{"compound": "cubic rhodium bismuth selenide RhBiSe", "space_group": "P2₁3", "method": "PBEsol", "onset of strong absorption (10 per μm) [eV]": 0.865, "reflectance at 589 nm [%]": 53.08, "refractive index at 589 nm": 3.973, "extinction coefficient at 589 nm": 3.023, "refractive index at 193 nm": 1.615, "extinction coefficient at 193 nm": 1.734}
{"compound": "orthorhombic Hf-Zr-Ti-Sn compound Hf₂ZrTi₃Sn₃", "space_group": "Amm2", "method": "BEEF-vdW", "volume [Å³ per atom]": 20.8}
{"compound": "triclinic C₈H₂₆Al₂N₄", "space_group": "P1̄", "system": "+1% biaxial strain in the (001) plane", "method": "HSE06+D3", "longest distance from C to its first shell of neighbours [Å]": 1.102}
{"compound": "trigonal Co-Ag-Cu-Al compound Co₂AgCuAl₆", "space_group": "P3m1", "system": "at 12 GPa", "method": "r2SCAN", "volume [Å³ per atom]": 13.5}
{"compound": "trigonal lead tin telluride PbSn₂Te₃", "space_group": "P3̄m1", "method": "LDA", "formation energy [eV per atom]": -0.30}
{"compound": "rhombohedral gadolinium lithium sulfide GdLiS₂", "space_group": "R3̄m", "method": "LDA", "magnetic moment [μB per atom]": 1.75}
{"compound": "rhombohedral Ir-Co compound Ir₃Co₄", "space_group": "R3m", "system": "-1% uniaxial strain along [1-100]", "method": "r2SCAN", "calculated band gap [eV]": 0.00}
{"compound": "Cu2MgSiSSe3", "space_group": "Cm", "system": "on the lattice of Cu2MnSiSSe3", "method": "PBEsol", "onset of strong absorption (10 per μm) [eV]": 2.222, "reflectance at 589 nm [%]": 30.36, "refractive index at 589 nm": 3.415, "extinction coefficient at 589 nm": 0.350, "refractive index at 193 nm": 2.320, "extinction coefficient at 193 nm": 2.003}
{"compound": "rhombohedral CaINSr", "space_group": "R3̄m", "method": "r2SCAN", "bulk modulus [GPa]": 50}
{"compound": "monoclinic ordered Sc₂Te₀.₅Se₂.₅", "space_group": "C2", "method": "GAM", "median energy of the optical transitions [eV]": 2.994}
{"compound": "monoclinic C₄H₁₄Br₂CoN₂O₆", "space_group": "P2₁/c", "method": "r2SCAN", "formation energy [eV per atom]": -0.74}
{"compound": "monoclinic cesium platinum oxide Cs₄PtO₄", "space_group": "C2/m", "method": "PBEsol", "density of states within about 0.2 eV of the Fermi level [states/eV per atom]": 1.235}
{"compound": "orthorhombic calcium magnesium oxide Ca₂MgO₃", "space_group": "Immm", "method": "MACE-MPA-0 (machine-learned potential)", "shear modulus (Hill average) [GPa]": 77.36, "Young's modulus (Hill average) [GPa]": 188.3, "Poisson's ratio (Hill average)": 0.217, "longitudinal speed of sound in a polycrystal [km/s]": 8.027, "transverse speed of sound in a polycrystal [km/s]": 4.827, "elastic Debye temperature [K]": 681.1}
{"compound": "triclinic C₉H₃BCl₄F₂N₂", "space_group": "P1̄", "system": "at 1.5 GPa", "method": "r2SCAN+D4", "electron effective mass [electron masses]": 2.44}
{"compound": "trigonal Ga₂GeO₆Zn", "space_group": "P3̄m1", "method": "SevenNet-l3i5+D3(BJ) (machine-learned potential)", "elastic constant C44 [GPa]": 24.46, "Poisson's ratio (Hill average)": 0.298}
{"compound": "tetragonal manganese ruthenium zinc carbide Mn₂RuZnC", "space_group": "P4/mmm", "method": "PET-OMat-S (machine-learned potential)", "remark": "not the ground state; without LO-TO splitting", "highest zone-center phonon [cm⁻¹]": 635}